Computed values

ScMnSi (space group P6̄2m) by r²SCAN → net magnetization 0.00 Bohr magnetons per atom
Y₂₄Cu₇NiO₄₈ (space group P1̄) by r2SCAN+U (remark: the magnetic order is undecided) → net magnetization 0.01 Bohr magnetons per atom